Calculated properties

crystal, case, method, remark, result
vapor-phase conversion of IrH(CO)4 and OH into Ir(CO)4 and H2O by an abstraction mechanism, -, r2SCAN-D4//ωB97X-D3(BJ), the same calculation in ωB97M-V missed its lab check on activation energies; strong spin-orbit coupling is left out, "activation enthalpy at 298 K (from separated reactants, doublet path) -15.2 kJ/mol"
gas-phase protolytic ligand exchange between TaCl5 and (CH3)2NNH2 forming Ta(CH3N(CH3)NH)Cl4 and HCl, -, PBE0-D3(BJ)//ωB97X-D3(BJ), the same calculation in ωB97M-V missed its lab check on activation energies, "activation enthalpy at 298 K (from separated reactants, singlet path) -13.7 kJ/mol"
the gas-phase protolysis TaCl5 + H2O2 → Ta(OOH)Cl4 + HCl, -, CCSD(T)//ωB97X-D3(BJ), "the same calculation in ωB97M-V missed its lab check on activation energies; its basis overbinds saddles with such heavy atoms, so the barrier is probably too low", "activation enthalpy at 298 K (from separated reactants, singlet path) 10.6 kJ/mol"
the gas-phase insertion MoF6 + SiCl2 → Mo(SiCl2F)F5, -, r2SCAN-D4//ωB97X-D3(BJ), the same calculation in ωB97M-V missed its lab check on activation energies, "activation enthalpy at 298 K (from separated reactants, singlet path) 28.3 kJ/mol"
the gas-phase reaction PH2Br → PH + HBr, -, ωB97M(2)//ωB97M-V, not checked against measurements; the products need a change of spin, activation enthalpy at 298 K (one step) 294.0 kJ/mol
the gas-phase reaction SiH3(NH2) → SiH2 + NH3, -, PBE0-D3(BJ), not checked against measurements, activation enthalpy at 298 K (one step) 286.2 kJ/mol; activation entropy at 298 K and 1 bar (one step) 0 J/(mol K)
gas-phase reaction AsH2(iPr) → AsH3 + propene, -, PBE0-D3(BJ), not checked against measurements, activation enthalpy at 298 K (one step) 243.7 kJ/mol; activation entropy at 298 K and 1 bar (one step) 4 J/(mol K)
the gas-phase ligand exchange RuOF4 + Al(CH3)3 → RuO(CH3)F3 + Al(CH3)2F, -, PBE0-D3(BJ)//ωB97X-D3(BJ) (ωB97X-V for some structures), not checked against measurements, "activation enthalpy at 298 K (from separated reactants, singlet path) -32.9 kJ/mol"
the gas-phase reaction Si(CH3)3(OCH3) + cyclo[NHSiH2NHSiH2] → Si(CH3)3(cyclo[NSiH2NHSiH2]) + CH3OH, second reactant: a molecular model of a silazane ring of two Si; surface modeled: silicon nitride, ωB97M-V//ωB97X-D3(BJ), not checked against measurements; a structure keeps a stray imaginary mode, "activation enthalpy at 298 K (from separated reactants, singlet path) 144.3 kJ/mol"
the gas-phase reaction Al(MeCp)Cl2 → AlHCl2 + cyclo[C(CH2)CHCHCHCH], -, CCSD(T)//PBE0-D3(BJ), "the same calculation in ωB97M-V missed its lab check on main-group barriers; a bond opens before this saddle, over an unknown barrier", activation enthalpy at 298 K (one step) 209.9 kJ/mol
gas-phase reaction TiCp2Cl2 + NH3 → TiCpCl2(NH2) + CpH, -, ωB97M-V//PBE0-D3(BJ), not checked against measurements; the barrier from the reactants' complex may be much higher, "activation enthalpy at 298 K (one step, from separated reactants) 131.7 kJ/mol; Gibbs energy of activation at 298 K and 1 bar (one step, from separated reactants) 170 kJ/mol; Gibbs energy of activation at 500 K and 1 bar (one step, from separated reactants) 199 kJ/mol; Gibbs energy of activation at 700 K and 1 bar (one step, from separated reactants) 227 kJ/mol"
gas-phase reaction Ti(NEt2)4 + H2 → TiH(NEt2)3 + HNEt2, -, r2SCAN-D4//PBE0-D3(BJ), not checked against measurements, "activation enthalpy at 298 K (one step, from separated reactants) 103.2 kJ/mol"
gas-phase reaction WO2I2 + NH3 → WO2I(NH2) + HI, -, CCSD(T)//PBE0-D3(BJ), not checked against measurements; the barrier from the reactants' complex may be much higher, "activation enthalpy at 298 K (one step, from separated reactants) 77.7 kJ/mol"
the gas-phase reaction AlCl2(O2CH) → AlHCl2 + CO2, -, ωB97M-V//PBE0-D3(BJ), not checked against measurements, activation enthalpy at 298 K (one step) 189.0 kJ/mol; Gibbs energy of activation at 298 K and 1 bar (one step) 186 kJ/mol; Gibbs energy of activation at 500 K and 1 bar (one step) 185 kJ/mol; Gibbs energy of activation at 700 K and 1 bar (one step) 184 kJ/mol
gas-phase reaction Se(OiPr)2 → Se(OH)(OiPr) + propene, -, ωB97M(2)//PBE0-D3(BJ), not checked against measurements, activation enthalpy at 298 K (one step) 237.1 kJ/mol
gas-phase reaction ZnCl(NiPr2) → ZnHCl + iPrN=CMe2, -, PBE0-D3(BJ), not checked against measurements, activation enthalpy at 298 K (one step) 163.3 kJ/mol; activation entropy at 298 K and 1 bar (one step) -14 J/(mol K)